formula & symmetry & case & method & remark & result \\
\hline
cubic ordered Ga0.875Al0.125As & F-43m & Pd_Al defect, an ordered alloy & DFT (r2SCAN) & the spin is unsure; a lower state may be missing & number of unpaired electrons (q = -2) 1; Pd local moment for q = -2 (PAW sphere) 0.35 μ_B \\
zinc blende ZnS & - & N_S defect & DFT (r2SCAN) & - & number of unpaired electrons (q = 0) 1; number of unpaired electrons (q = -1) 0.0 \\